Simulation summary

MACE-MPA-0 (machine-learned potential) gives Zr$_4$Si$_4$Te$_2$SeS (space group Ama2) (remark: doubtful: it relaxed to a cell whose proportions differ from the given one's by over 8%) a transverse speed of sound in a polycrystal of 2.900 km/s and an elastic Debye temperature of 347.4 K.
MEAM (force field) gives MnFeCo2Ni4 (space group Pmm2) (-3% biaxial strain in the (001) plane) a volume of 11.0 Å³/atom.